{"formula": "Zn-Ga-Al compound Zn3Ga2Al3", "sg": "Immm, No. 71", "xc": "r2SCAN meta-GGA", "Im ε_inter at ħω = 3 eV": 7.9, "Im ε_inter at ħω = 5 eV": 1.2}